Simulation summary

CuLuO2 in R-3m by DFT-LDA -> volume 14.0 A^3/atom
MgN2Zr in R-3m, (0001) biaxial strain, ε = -2% by PET-OMat-S (machine-learned potential) -> volume 11.3 A^3/atom
C5V2W3 in P-6m2 by r²SCAN -> volume 10.0 A^3/atom
Nb4Ta3 in I4/mmm, (001) biaxial strain, ε = -0.8% by r2SCAN+SOC -> volume 17.9 A^3/atom